DFT results

NiCp2 adsorbed on Ru(0001), with a full layer of H in fcc hollows, adsorbed without dissociation, 0.99/nm²
functional: r²SCAN+rVV10
shortest nonbonded C···Ru distance between adsorbate C and surface Ru: 3.53 angstrom
largest Ni-C bond length change upon adsorption: -0.023 angstrom